[HSE06] Sn2GeSi5 in P3m1, no. 156, (0001) plane strained biaxially by -1.6%: wavenumber of the lowest-lying optical phonon at the Brillouin zone centre (negative if imaginary) = 49.32 1/cm
[EAM (force field)] PdAl2 in Fm-3m, no. 225, sheared by +4.5% between the [110] and [001] axes: ΔE vs. the undeformed cell = -4.811 meV per atom, shear component of the stress tensor = -1.730 GPa
[B3LYP] GaAl2P3 in Imm2, +1% uniaxial strain along [100]: computed energy band gap = 2.87 eV
[PBEsol] Mg3Zn2S5 in I-4m2: ⟨ε∞⟩ = 4.826, orientationally averaged refractive index in the long-wavelength limit = 2.197